Computed values

Within r2SCAN with HSE06 band edges, Al incorporated on the Si sublattice in Ge3SiO8 (space group P3221, No. 154) (remark: further charges may be stable) is found to have a zero-phonon line energy E_ZPL for capture of an electron by the defect with charge 0 of 3.61 eV, a lattice relaxation energy for electron capture by the 0 charge state of 1.21 eV, a mean phonon energy ħω for electron capture at q = 0 of 70 meV, a Huang–Rhys factor (lower bound) for electron capture in the 0 charge state of 17.4, a classical energy barrier to non-radiative electron capture by the defect in charge state 0 of 1.19 eV and an E_em (radiative e⁻ capture, initial charge 0) of 2.40 eV.

O vacancy in K6Si2O7 (space group P21/c) (site 4e at 0.43 0.66 0.63) was studied in r2SCAN with HSE06 band edges (remark: further charges may be stable), where its ZPL (h⁺ capture at q = 0) equals 2.74 eV, its relaxation energy for hole capture in charge state 0 equals 1.19 eV, its mean energy of the phonons coupled to hole capture by a centre of charge 0 equals 69 meV, its HR factor S, lower limit (h⁺ capture, charge state 0) equals 17.4, its classical barrier for nonradiative hole capture in charge state 0 equals 0.51 eV and its PL peak position for radiative hole capture by the 0 charge state equals 1.56 eV.

F on O's site in TiGeO4 (space group P21/c) (site 4e at 0.16 0.19 0.36) was studied in r2SCAN with HSE06 band edges (remark: further charges may be stable), where its ZPL (h⁺ capture at q = 0) equals 2.92 eV, its relaxation energy for hole capture in charge state 0 equals 0.80 eV, its mean energy of the phonons coupled to hole capture by a centre of charge 0 equals 80 meV, its HR factor S, lower limit (h⁺ capture, charge state 0) equals 10.0, its classical barrier for nonradiative hole capture in charge state 0 equals 1.41 eV and its PL peak position for radiative hole capture by the 0 charge state equals 2.12 eV.

A vanadium monovacancy in Cu6NbVTe8 (space group P-42m, No. 111) was studied in r2SCAN+rVV10 with HSE06 band edges (remark: further charges may be stable), where its zero-phonon line energy E_ZPL for capture of an electron by the defect with charge 0 equals 0.68 eV, its lattice relaxation energy for electron capture by the 0 charge state equals 0.05 eV, its E_em (radiative e⁻ capture, initial charge 0) equals 0.63 eV and its emission linewidth at 300 K for electron capture by the 0 charge state equals 0.11 eV.

Sb on Cu's site in Cu3SbSe3 (space group Pnma) (site 4c at 0.21 0.25 0.05) was studied in r2SCAN with HSE06 band edges (remark: further charges may be stable), where its zero-phonon line energy E_ZPL for capture of an electron by the defect with charge +2 equals 0.72 eV, its lattice relaxation energy for electron capture by the +2 charge state equals 0.20 eV, its mean phonon energy ħω for electron capture at q = +2 equals 13 meV, its Huang–Rhys factor (lower bound) for electron capture in the +2 charge state equals 15.6, its classical energy barrier to non-radiative electron capture by the defect in charge state +2 equals 0.34 eV and its E_em (radiative e⁻ capture, initial charge +2) equals 0.52 eV.

Within r2SCAN+rVV10 with HSE06 band edges, N incorporated on the S sublattice in ZnIn2Se2S2 (space group P1, No. 1) (at (0.35, 0.37, 0.25), Wyckoff 1a) is found to have a zero-phonon line energy E_ZPL for capture of an electron by the defect with charge 0 of 1.14 eV, a lattice relaxation energy for electron capture by the 0 charge state of 0.47 eV, a mean phonon energy ħω for electron capture at q = 0 of 25 meV, a Huang–Rhys factor (lower bound) for electron capture in the 0 charge state of 18.4, a classical energy barrier to non-radiative electron capture by the defect in charge state 0 of 0.24 eV and an E_em (radiative e⁻ capture, initial charge 0) of 0.67 eV.

Al incorporated on the Ge sublattice in Ca2GeSiN4 (space group I-4, No. 82) was studied in r2SCAN with HSE06 band edges, where its zero-phonon line energy E_ZPL for capture of an electron by the defect with charge 0 equals 4.12 eV, its lattice relaxation energy for electron capture by the 0 charge state equals 0.75 eV, its mean phonon energy ħω for electron capture at q = 0 equals 67 meV, its Huang–Rhys factor (lower bound) for electron capture in the 0 charge state equals 11.2, its classical energy barrier to non-radiative electron capture by the defect in charge state 0 equals 3.80 eV and its E_em (radiative e⁻ capture, initial charge 0) equals 3.37 eV.

Within r2SCAN with HSE06 band edges, vanadium incorporated on the Be sublattice in Be2TeS (space group I-42d, No. 122) (remark: further charges may be stable) is found to have a zero-phonon line energy E_ZPL for capture of an electron by the defect with charge +1 of 1.85 eV, a lattice relaxation energy for electron capture by the +1 charge state of 0.29 eV, a mean phonon energy ħω for electron capture at q = +1 of 40 meV, a Huang–Rhys factor (lower bound) for electron capture in the +1 charge state of 7.3, a classical energy barrier to non-radiative electron capture by the defect in charge state +1 of 2.13 eV and an E_em (radiative e⁻ capture, initial charge +1) of 1.57 eV.

Within r2SCAN+rVV10 with HSE06 band edges, Cl incorporated on the O sublattice in Au2O(SeO3)2 (space group Pba2, No. 32) (at (0, 0, 0.69), Wyckoff 2a) is found to have a ZPL (h⁺ capture at q = 0) of 1.90 eV, a relaxation energy for hole capture in charge state 0 of 0.40 eV, a mean energy of the phonons coupled to hole capture by a centre of charge 0 of 62 meV, a HR factor S, lower limit (h⁺ capture, charge state 0) of 6.5, a classical barrier for nonradiative hole capture in charge state 0 of 1.40 eV and a PL peak position for radiative hole capture by the 0 charge state of 1.50 eV.

Within r2SCAN+rVV10 with HSE06 band edges, P incorporated on the S sublattice in 2H-tin(IV) sulfide (remark: further charges may be stable) is found to have a ZPL (h⁺ capture at q = -1) of 1.18 eV, a relaxation energy for hole capture in charge state -1 of 0.38 eV, a mean energy of the phonons coupled to hole capture by a centre of charge -1 of 23 meV, a HR factor S, lower limit (h⁺ capture, charge state -1) of 16.2, a classical barrier for nonradiative hole capture in charge state -1 of 0.42 eV and a PL peak position for radiative hole capture by the -1 charge state of 0.80 eV.

A Cu interstitial in molybdic oxide (MoO3) (space group P63/m, No. 176) was studied in r2SCAN with HSE06 band edges (remark: further charges may be stable), where its zero-phonon line energy E_ZPL for capture of an electron by the defect with charge +2 equals 2.90 eV, its lattice relaxation energy for electron capture by the +2 charge state equals 0.52 eV, its mean phonon energy ħω for electron capture at q = +2 equals 86 meV, its Huang–Rhys factor (lower bound) for electron capture in the +2 charge state equals 6.1, its classical energy barrier to non-radiative electron capture by the defect in charge state +2 equals 2.72 eV and its E_em (radiative e⁻ capture, initial charge +2) equals 2.38 eV.

Within r2SCAN+rVV10 with HSE06 band edges, a Cs monovacancy in Cs2Te3 (space group Cmc21, No. 36) (at (0, 0.08, 0), Wyckoff 4a) is found to have a zero-phonon line energy E_ZPL for capture of an electron by the defect with charge 0 of 0.75 eV, a lattice relaxation energy for electron capture by the 0 charge state of 0.17 eV, a mean phonon energy ħω for electron capture at q = 0 of 12 meV, a Huang–Rhys factor (lower bound) for electron capture in the 0 charge state of 14.4, a classical energy barrier to non-radiative electron capture by the defect in charge state 0 of 0.51 eV and an E_em (radiative e⁻ capture, initial charge 0) of 0.59 eV.